Calculated properties

| Crystal | Symmetry | Theory | Alloy formation enthalpy from the Fm-3m parent compounds MgO and CdO [meV/atom] |
|---|---|---|---|
| Mg3CdO4 | No. 221 | GGA-PBE | 123.1 |